Formula; Symmetry; Functional; Average volume per atom [Å³ per atom]
CsNa3LiCa2Lu9O18; Cm, No. 8; r2SCAN; 15.3